According to MACE-MPA-0+D3(BJ) (machine-learned potential), Mg4AlNbO8 (No. 82) has a mean atomic volume of 12.8 Å^3/atom. According to PBE, TiCu (No. 166) has a near-Fermi-level density of states (DOS, window half-width ≈ 0.2 eV) of 1.213 states/eV per atom and an average v_F of 3.230 10⁵ m/s. At the PBE level, Nd3Mn4Cu4 (No. 63) shows an E_f of 0.07 eV/atom. According to MACE-MPA-0 (machine-learned potential), In2GaSb3 (No. 44) has a G_H of 20.30 GPa, a VRH Young's modulus of 52.74 GPa, a Hill-averaged Poisson ratio of 0.299, a Vickers hardness H_V from an empirical formula of 3.066 GPa, an isotropic aggregate V_P of 3.610 km s⁻¹ and a transverse acoustic velocity v_T in polycrystalline form of 1.933 km s⁻¹. According to LDA, In6PAs3Sb2 (No. 8) (remark: doubtful: it includes the strain energy of another functional's geometry) has an E_f of -0.02 eV/atom. According to PBE+D3(BJ), Hf2TiSe6 (P-3m1) (on the lattice of Hf2ZrSe6) has an average nearest-neighbour interatomic distance of 2.649 Å and an average distance from the Ti site to its 6 nearest neighbors of 2.599 Å. At the LDA level, ordered InP0.5As0.5 (No. 115) (+3% axial strain in the [001] direction) (remark: without LO-TO splitting) shows a highest-frequency Γ mode without LO–TO splitting of 300 cm-1. At the PBEsol level, SnScSbS4 (I-4m2) shows a theoretical density of 4.297 g/cm^3, an average nearest-neighbour interatomic distance of 2.608 Å, a length of lattice vector a of 5.432 Å, a cell length c of 10.83 Å and an average distance from the Sc site to its 6 nearest neighbors of 2.646 Å. At the HSE06 level, scandium aluminate (No. 161) shows a calculated band gap of 6.73 eV. At the PBEsol level, MgSnO2 (No. 11) shows a mean atomic volume of 15.9 Å^3/atom. At the HSE06 level, Sc2InN3 (No. 164) shows a calculated band gap of 1.55 eV. At the PBEsol level, Li12Au4SO11 (No. 38) (-0.75% axial strain in the [010] direction) shows a length of lattice vector a of 3.679 Å, a b lattice parameter of 12.87 Å, a cell length c of 13.10 Å, a theoretical density of 5.781 g/cm^3, an average nearest-neighbour interatomic distance of 1.947 Å and a distance from gold to the closest atom in its first coordination shell of 1.985 Å. At the PET-MAD-S 1.6+D3(BJ) (machine-learned potential) level, Ta3NbAs3P (No. 5) ((001) biaxial strain, ε = +1.6%) shows a strain-induced change in total energy of 9.869 meV per atom and a mean biaxial stress (tension positive) of 5.751 GPa. According to PBE, YScGa4N6 (No. 8) ((001) biaxial strain, ε = -1.2%) has a longest Y–neighbour distance in the first coordination sphere of 2.345 Å and an ε_⊥ (normal to the (001) plane) of 1.134 %. According to vdW-DF-cx, wurtzite magnesium telluride (No. 186) has a frequency of the lowest Γ-point optical mode (negative values denote imaginary frequencies) of 35.44 cm-1. At the LDA level, HfZr3O8 (P-42m) (remark: doubtful: it includes the strain energy of another functional's geometry) shows an E_f of -3.87 eV/atom.